[Ba(C4H4O6)(OH)(H2O)5]⁻(aq), distorted dodecahedral, singlet, ligand bound by 2 carboxyl O, protonated at alcohol O ×2; ligand, in any protonation state: L-tartrate; ωB97M-V/SMD//B3LYP-D4 with no outer waters; minimum Wiberg bond order between Ba and a carboxyl O of the ligand: 0.04; largest Wiberg index of the Ba–O bonds to carboxyl donor atoms: 0.05; Wiberg bond order of the Ba–hydroxide bond: 0.06; highest WBI among the Ba–H2O bonds: 0.04